Simulation summary

With HSE06@PBE, we obtain for a two-dimensional structure of Sb₂SeTe₂ (in-plane strain: +2%, biaxial) (remark: doubtful) a VBM depth below vacuum of 5.36 eV.
Calculations on a two-dimensional structure of S₆TiZr₂ (uniaxial strain εyy = -1.2%, y in-plane and ⊥ shortest lattice vector) with PBE yield a VBM depth below vacuum of 6.08 eV.
Calculations on a two-dimensional structure of In₆SSe₅ (in-plane strain: +2%, biaxial) with PBE (remark: doubtful) yield a VBM depth below vacuum of 5.87 eV.
Calculations on a two-dimensional structure of CdO₄Sn₃ (same cell size and shape as PbSn₃O₄) with PW91 (remark: doubtful) yield a VBM depth below vacuum of 4.46 eV.
Calculations on a two-dimensional structure of boron nitride (BN) with HSE06@PBE yield a VBM depth below vacuum of 6.64 eV.
With PBEsol, we obtain for a two-dimensional structure of ordered Mo₀.₅W₀.₅STe (remark: doubtful) a VBM depth below vacuum of 5.87 eV.
With PBE, we obtain for a two-dimensional structure of gallium(II) sulfide (GaS) (in-plane strain: +1.2%, biaxial) a VBM depth below vacuum of 6.21 eV.
Calculations on a two-dimensional structure of gallium phosphide (GaP) with LDA yield a VBM depth below vacuum of 5.51 eV.
With r2SCAN, we obtain for a two-dimensional structure of ordered Sb₂Se₂.₅S₀.₅ (uniaxial strain εyy = +1.6%, y in-plane and ⊥ shortest lattice vector) a VBM depth below vacuum of 5.85 eV.
With PBE, we obtain for a two-dimensional structure of SSeSn (in-plane strain: -1.6%, biaxial) (remark: doubtful) a VBM depth below vacuum of 6.42 eV.
Calculations on a two-dimensional structure of ordered In₀.₅Ga₀.₅S₀.₅Se₀.₅ (in-plane strain: -1%, biaxial) with PBEsol yield a VBM depth below vacuum of 6.11 eV.
Calculations on a two-dimensional structure of O₂PbSn (uniaxial strain εyy = +0.5%, y in-plane and ⊥ shortest lattice vector) with LDA yield a VBM depth below vacuum of 5.05 eV.
Calculations on a two-dimensional structure of BiSbSe₃ with LDA (remark: doubtful) yield a VBM depth below vacuum of 5.94 eV.
With r2SCAN, we obtain for a two-dimensional structure of F₁₂MnSb₂ a VBM depth below vacuum of 8.51 eV.
With revTPSS, we obtain for a two-dimensional structure of ordered HfSe₁.₅S₀.₅ (uniaxially strained by -1.6% along a shortest lattice vector) a VBM depth below vacuum of 5.50 eV.
With PBEsol, we obtain for a sheet of CdI2 a VBM depth below vacuum of 6.28 eV.
With PBE, we obtain for a two-dimensional structure of germanium monosulfide (GeS) (in-plane strain: +1.5%, biaxial) a VBM depth below vacuum of 5.14 eV.
Calculations on a two-dimensional structure of ordered ZrS₁.₅Se₀.₅ with PBE (remark: doubtful) yield a VBM depth below vacuum of 6.25 eV.
Calculations on a two-dimensional structure of ordered SnPbS₁.₅Te₀.₅ with rev-vdW-DF2 (remark: doubtful) yield a VBM depth below vacuum of 3.28 eV.
With MS2, we obtain for a two-dimensional structure of zirconium disulfide (ZrS₂) a VBM depth below vacuum of 6.74 eV.
With r2SCAN, we obtain for a two-dimensional structure of gallium telluride (GaTe) a VBM depth below vacuum of 5.52 eV.
With PBEsol, we obtain for a sheet of ScSb3Te6 (remark: doubtful) a VBM depth below vacuum of 5.31 eV.
Calculations on a two-dimensional structure of HfS₄Sn (same cell size and shape as TiSnS₄) with PBE yield a VBM depth below vacuum of 6.28 eV.
With PBE+SOC, we obtain for a two-dimensional structure of indium monosulfide (InS) (same cell size and shape as InSe) a VBM depth below vacuum of 6.15 eV.
Calculations on a two-dimensional structure of Sb₂Se₂Te (in-plane strain: +4.5%, biaxial) with PBE (remark: doubtful) yield a VBM depth below vacuum of 5.27 eV.
With HSEsol, we obtain for a two-dimensional structure of ordered VS₁.₅Se₀.₅ (in-plane strain: +4%, biaxial) (remark: doubtful: this k-mesh is coarse for a metal) a VBM depth below vacuum of 6.89 eV.
Calculations on a two-dimensional structure of Bi₂InSbTe₆ (in-plane strain: +1%, biaxial) with HSE06 (remark: doubtful) yield a VBM depth below vacuum of 5.54 eV.
Calculations on a two-dimensional structure of antimony selenide (Sb₂Se₃) with PBE+D4 yield a VBM depth below vacuum of 5.39 eV.
Calculations on a two-dimensional structure of ordered InTe₀.₅Se₀.₅ with r2SCAN (remark: doubtful) yield a VBM depth below vacuum of 5.67 eV.
With HSE06@PBE, we obtain for a two-dimensional structure of MoSSe (in-plane strain: -1.5%, biaxial) a VBM depth below vacuum of 5.63 eV.
Calculations on a two-dimensional structure of S₄SnTi with RPBE yield a VBM depth below vacuum of 6.33 eV.
Calculations on a two-dimensional structure of germanium selenide (GeSe) (same cell size and shape as GeS) with HSE06@PBE yield a VBM depth below vacuum of 4.40 eV.